Computed values

According to GGA-PBE, periclase (magnesium oxide) has a mean electron mass of 0.34 m_e.

At the r2SCAN+rVV10 level, calcium zirconate (CaZrO3) (space group P4mm) shows a mean electron mass of 0.68 m_e.

At the rVV10 level, AlBN2 (space group Pmm2) shows a mean electron mass of 0.47 m_e.

At the rSCAN level, LuTaO4 (space group P-4m2) (remark: doubtful) shows a mean electron mass of 0.73 m_e.